Calculated properties

PBEsol on HSE06 geometries run on alpha-Al2O3 (space group R-3c), Ga on Al's site next to Mg on Al's site, charge +2, spin 3/2, about C1 symmetry finished: net spin on all the Al atoms = -0.03 electrons, net spin on all the Ga atoms = 0.00 electrons, net spin on all the Mg atoms = 0.00 electrons, net spin on all the O atoms = 3.03 electrons